{"compound": "Rb₂MgCdF₆", "space_group": "Fm3̄m, no. 225", "system": "(001) biaxial strain, ε = +2%", "method": "WC", "calculated energy band gap [eV]": 4.82}
{"compound": "Th2NAsO", "space_group": "P1", "method": "r2SCAN+rVV10", "reciprocal of the direction-averaged inverse hole effective mass [mₑ]": 0.828, "total energy with respect to the P3m1-ordered phase [meV atom⁻¹]": 0.623}
{"compound": "Ag₅Ge", "space_group": "R32, no. 155", "method": "r²SCAN", "minimum optical phonon frequency ω_min at the Γ point (imaginary modes negative) [1/cm]": 52.50}
{"compound": "ZrMnO₄", "space_group": "P2₁/c, no. 14", "system": "cell parameters taken from TiMnO₄", "method": "r²SCAN", "mean nearest-neighbour distance [Å]": 1.867, "average nearest-neighbor distance at the 6-coordinate Zr site [Å]": 2.029}
{"compound": "Cd₃ZnS₄", "space_group": "R3̄m, no. 166", "system": "pressurized to 12 GPa", "method": "r²SCAN", "strong-absorption edge at α = 10 × 10⁴ cm⁻¹ [eV]": 3.401, "optical reflectivity at a wavelength of 589 nm [%]": 25.61, "refractive index at 589 nm": 3.049, "optical constant k at λ = 589 nm": 0.009, "refractive index at 193 nm": 1.786, "optical constant k at λ = 193 nm": 2.433}
{"compound": "Rh₇Co", "space_group": "Fm3̄m, no. 225", "method": "HSE", "remark": "not the ground state", "magnetization M [μB/atom]": 0.41}
{"compound": "CdMnTe₂", "space_group": "Cm, no. 8", "system": "+2% (001) biaxial strain, out-of-plane dimension fixed", "method": "r²SCAN", "reciprocal of the direction-averaged inverse hole effective mass [mₑ]": 0.368, "largest atomic spin magnetic moment [Bohr magnetons]": 4.414, "strain energy [meV atom⁻¹]": 7.372, "mean in-plane normal stress in the tension-positive convention [GPa]": 1.714}
{"compound": "cubic double perovskite Sr₂ZnWO₆", "method": "r²SCAN", "formation energy per atom [eV/atom]": -2.72}
{"compound": "K₃NiO₂", "space_group": "P4₂/mnm, no. 136", "method": "HSE", "magnetization M [μB/atom]": 0.17}
{"compound": "LaPtAl", "space_group": "C2/m, no. 12", "method": "r²SCAN", "density of states within about 0.2 eV of the Fermi energy [states/eV per atom]": 0.541, "Voigt–Reuss–Hill shear modulus [GPa]": 33.11, "aggregate Young's modulus Y (VRH) [GPa]": 86.67, "Poisson's ratio (Hill)": 0.309, "longitudinal acoustic velocity (polycrystalline average) [km/s]": 3.743, "transverse elastic wave velocity in the polycrystal [km/s]": 1.969}
{"compound": "Nb2SnS6", "space_group": "C2/m", "method": "rVV10", "density of states within about 0.2 eV of the Fermi energy [states/eV per atom]": 0.479}
{"compound": "CAuClSe", "space_group": "Cmcm", "system": "-0.5% biaxial strain in the (010) plane", "method": "SevenNet-0+D3(BJ) (machine-learned potential)", "remark": "doubtful: it relaxed to a cell whose proportions differ from the given one's by over 8%", "V/N [Å3/atom]": 31.5}
{"compound": "Y₅ScFe₂O₂", "space_group": "Amm2, no. 38", "system": "cell parameters taken from Y₅ScGa₂O₂", "method": "HISS", "magnetization M [μB/atom]": 0.41}
{"compound": "Rb₂LiInH₆", "space_group": "Fm3̄m, no. 225", "method": "HSE", "remark": "without LO-TO splitting", "highest-frequency Γ mode without LO–TO splitting [1/cm]": 1353}
{"compound": "CdPtF₆", "space_group": "P3̄1c, no. 163", "method": "SevenNet-0 (machine-learned potential)", "Voigt–Reuss–Hill shear modulus [GPa]": 13.48, "aggregate Young's modulus Y (VRH) [GPa]": 35.88, "C11 [GPa]": 44.73, "C12 [GPa]": 24.57, "C13 [GPa]": 31.09, "C33 [GPa]": 63.36}
{"compound": "Rb₂SeI₆", "space_group": "Fm3̄m, no. 225", "method": "HSE", "average electron effective mass [mₑ]": 0.27}
{"compound": "Fe₇Ni₂", "space_group": "P3̄m1, no. 164", "system": "(0001) biaxial strain, ε = +2.4%", "method": "BEEF-vdW", "magnetization M [μB/atom]": 2.17}
{"compound": "Ru₂IrO₆", "space_group": "P3̄m1, no. 164", "system": "(0001) biaxial strain, ε = -1.6%", "method": "r²SCAN", "density of states within about 0.2 eV of the Fermi energy [states/eV per atom]": 0.366, "strain energy [meV atom⁻¹]": 5.685, "mean in-plane normal stress in the tension-positive convention [GPa]": -5.282}
{"compound": "Ba₂SbTaO₆", "space_group": "C2/m, no. 12", "method": "HSE", "remark": "doubtful", "average electron effective mass [mₑ]": 0.48}
{"compound": "Ta2CoAl4", "space_group": "Cm", "method": "PBEsol+SOC", "density of states within about 0.2 eV of the Fermi energy [states/eV per atom]": 0.556, "largest atomic spin magnetic moment [Bohr magnetons]": 0.483, "maximum absolute m_orb over all atomic sites [Bohr magnetons]": 0.044}
{"compound": "Sn3Ge7Si2", "space_group": "Cm", "system": "-1% biaxial strain in the (010) plane", "method": "r²SCAN", "lattice parameter along the a axis [Å]": 15.28, "b-axis lattice constant [Å]": 4.127, "c-axis lattice parameter [Å]": 9.785, "ρ [g/cm³]": 5.154, "mean nearest-neighbour distance [Å]": 2.473, "shortest Ge nearest-neighbour distance [Å]": 2.384}
{"compound": "In₄SnS₄", "space_group": "Pa3̄, no. 205", "method": "r²SCAN", "calculated energy band gap [eV]": 1.71}
{"compound": "Ba₃Cr₂O₈", "space_group": "R3̄m, no. 166", "system": "(101̄0) biaxial strain, ε = +2.25%", "method": "r²SCAN", "mean in-plane normal stress in the tension-positive convention [GPa]": 2.478}
{"compound": "Ga₃Al₅N₈", "space_group": "Pm, no. 6", "system": "Pm-ordered, unlike-pair fraction 50%", "method": "r²SCAN", "lattice parameter along the a axis [Å]": 5.068, "b-axis lattice constant [Å]": 6.269, "c-axis lattice parameter [Å]": 5.429, "ρ [g/cm³]": 4.391, "mean nearest-neighbour distance [Å]": 1.897, "interaxial angle β in the conventional cell [deg]": 90.00}